According to DFT (r2SCAN), TaFeIrAl (F-43m, #216) has a lowest Γ-point phonon frequency excluding acoustic modes (imaginary reported as negative) of 164.1 cm-1.

At the DFT (r2SCAN) level, Ca2HgO2Cl2 (C2/m, #12) shows a lowest Γ-point phonon frequency excluding acoustic modes (imaginary reported as negative) of 92.04 cm-1, a mean electronic dielectric constant ε∞ of 3.281 and a mean long-wavelength refractive index of 1.811.

At the PET-OMAD-S (machine-learned potential) level, Ca4TeSeF4 (Cmmm, #65) shows a lowest Γ-point phonon frequency excluding acoustic modes (imaginary reported as negative) of 51.27 cm-1.

At the DFT (PBEsol) level, CuPtAl2 (Pmmm, #47) shows a lowest Γ-point phonon frequency excluding acoustic modes (imaginary reported as negative) of 102.1 cm-1.

At the PET-OMat-S (machine-learned potential) level, Li3CuCl4 (I-42m, #121) shows a lowest Γ-point phonon frequency excluding acoustic modes (imaginary reported as negative) of 66.92 cm-1.

According to DFT (PBEsol), TiNb5 (Cmmm) (at 5 GPa) has a lowest Γ-point phonon frequency excluding acoustic modes (imaginary reported as negative) of 114.5 cm-1.

According to DFT (PBEsol), La2AgAl7 (P4mm) has a lowest Γ-point phonon frequency excluding acoustic modes (imaginary reported as negative) of 65.45 cm-1, a basal-plane ρe-ph at 300 K of 34.82 micro-ohm cm, a phonon contribution to the c-axis resistivity at 300 K of 50.78 micro-ohm cm, an electron-phonon mass enhancement parameter λ of 0.219 and an electron mean free path at 300 K of 9.816 nm.

At the MACE-MPA-0 (machine-learned potential) level, AgCuCdSnTe4 (I-4, #82) shows a lowest Γ-point phonon frequency excluding acoustic modes (imaginary reported as negative) of 35.82 cm-1.